First-principles data

## tetragonal intermetallic HfAg [P4/nmm]
DFT (PBEsol) results
D(E) averaged from about 0.2 eV below to about 0.2 eV above EF: 0.521 states/eV per atom
Fermi velocity averaged over the Fermi surface: 4.785 10⁵ m/s

## ZrV4C3 [P63/mmc], at 5 GPa
MACE-MPA-0 (machine-learned potential) results
atomic volume: 11.2 Å³/atom

## KYTi2O6 [Amm2], on the lattice of KYHf2O6
LAK results
computed electronic band gap: 2.70 eV

## Cu3Au-type Pt₃Sc, fixed TiPt₃ cell
DFT (PBEsol) results
D(E) averaged from about 0.2 eV below to about 0.2 eV above EF: 0.637 states/eV per atom
Fermi velocity averaged over the Fermi surface: 4.073 10⁵ m/s

## tetragonal AuCs₂PCl₆ [P4/mmm]
r2SCAN+D3(BJ) results
remark: doubtful: the k-mesh, or the interpolation on it, may be too coarse
D(E) averaged from about 0.2 eV below to about 0.2 eV above EF: 0.122 states/eV per atom

## Hf3ZrS6Se2 [Pm], +1.5% biaxial strain in the (001) plane
r2SCAN+rVV10 results
hole conductivity effective mass (directional harmonic mean): 0.618 m₀

## cubic manganese cadmium oxide MnCd₃O₄ [Pm-3m]
r2SCAN meta-GGA results
remark: not the ground state
magnetization M: 0.62 μB/atom

## orthorhombic tungsten cobalt platinum phosphide W₂CoPtP₂ [Pmn2₁], -1% biaxial strain parallel to (001)
PET-MAD-S 1.6 (machine-learned potential) results
atomic volume: 13.1 Å³/atom

## CuGaOSe [Pmm2], at 2 GPa
PBE+D3(BJ) results
D(E) averaged from about 0.2 eV below to about 0.2 eV above EF: 0.488 states/eV per atom

## cubic intermetallic Mo₆IrAu [Pm-3], +2% biaxial strain parallel to (110)
PET-OMAD-S (machine-learned potential) results
atomic volume: 15.6 Å³/atom

## monoclinic tantalum vanadium oxide TaVO₅ [P2₁/m]
DFT (PBEsol) results
min. Ta–1NN distance: 1.887 Å
d_max from Ta to its first coordination shell: 2.225 Å

## monoclinic GeSi₅N₈ [Pm], -3% uniaxial strain parallel to [010]
PET-OMAD-S (machine-learned potential) results
atomic volume: 10.6 Å³/atom

## monoclinic Ag₂H₂OSe [Pm], applied [010]–[100] shear of +1.5%
HSE06+D3(BJ) results
remark: doubtful: the step to a band edge, which was taken from another method's bands, may not hold here
computed electronic band gap: 0.52 eV

## hexagonal lanthanum aluminum carbide LaAl₃C₃ [P6₃/mmc]
DFT (PBEsol) results
a-axis lattice constant: 3.472 Å
length of lattice vector c: 17.83 Å
mass per unit volume: 4.564 g/cc
⟨dNN⟩: 2.132 Å
min. C–1NN distance: 2.001 Å
d_max from C to its first coordination shell: 2.115 Å

## AlTi₂N MAX phase, (10-10)-plane biaxial strain: +1%, cell clamped out of plane
DFT (PBE) results
D(E) averaged from about 0.2 eV below to about 0.2 eV above EF: 0.478 states/eV per atom

## trigonal AlInNAs [P3m1]
DFT (PBEsol) results
atomic volume: 19.1 Å³/atom

## Bi₂Sb₂SeS₃Te₂, sheet
DFT (PBEsol) results
remark: doubtful
conduction band minimum below the vacuum level: 4.72 eV

## monoclinic hafnium zirconium sulfide HfZr₃S₈ [C2/m]
DFT-LDA results
atomic volume: 17.9 Å³/atom

## PbSrGe2O6 [P4/mmm], on the lattice of BaSrGe2O6
DFT (PBE) results
bulk modulus B: 135 GPa

## aluminum trichloride (AlCl₃), sheet, biaxially strained in plane by +1%
PBE0@PBE results
computed smallest direct gap: 7.896 eV

## orthorhombic intermetallic NbW [Cmmm], +1.5% uniaxial strain parallel to [010]
PET-OMat-S (machine-learned potential) results
atomic volume: 17.1 Å³/atom

## monoclinic Ni₄GeSi₃ [Pm]
GFN1-xTB (tight binding) results
remark: doubtful: it relaxed to a cell whose proportions differ from the given one's by over 8%
modulus of rigidity (Hill average): 23.90 GPa
Young's modulus (Voigt–Reuss–Hill average): 65.91 GPa

## monoclinic GaYSc₂SiO₈ [Cm]
DFT (PBEsol) results
mass per unit volume: 4.442 g/cc
⟨dNN⟩: 1.915 Å
a-axis lattice constant: 12.58 Å
b: 3.050 Å
length of lattice vector c: 9.721 Å
lattice angle β of the conventional cell: 125.8 °

## monoclinic lanthanum yttrium copper oxide La₂YCu₃O₆ [C2/m], fixed YIn₂Cu₃O₆ cell
HSE06 hybrid DFT results
computed electronic band gap: 3.68 eV

## trigonal Hf₃S₄Se₂ [P-3m1]
HSE06@PBE results
computed smallest direct gap: 1.897 eV

## hexagonal W₂NbTaS₄Se₄ [P-6m2], +1.6% biaxial strain parallel to (0001)
optB88-vdW results
D(E) averaged from about 0.4 eV below to about 0.4 eV above EF: 0.419 states/eV per atom

## cubic barium strontium hafnium oxide BaSrHf₂O₆ [Fm-3m]
r2SCAN meta-GGA results
computed smallest direct gap: 4.221 eV

## GeSSe, sheet
DFT (PBE) results
⟨dNN⟩: 2.486 Å
geometric thickness (center to center of the outermost atoms): 3.093 Å
a-axis lattice constant: 3.532 Å
b: 6.126 Å
mean distance d_avg of the 6 nearest atoms from the Ge site: 2.508 Å

## FePdB2 [Amm2], +2.4% biaxial strain in the (001) plane, other dimensions held
DFT (PBE) results
magnetization M: 0.39 μB/atom

## orthorhombic Zn₃SSe₂ [Cmc2₁], (100)-plane biaxial strain: -4.5%, cell clamped out of plane
r2SCAN meta-GGA results
average electron effective mass: 0.16 m₀

## CuTaSe3 [Amm2]
DFT (PBE) results
remark: doubtful: it includes the strain energy of another functional's geometry
formation energy: -0.23 eV atom⁻¹

## niobium tungsten rhenium sulfide NbWReS₆, sheet
HSE06@PBE results
conduction band minimum below the vacuum level: 4.14 eV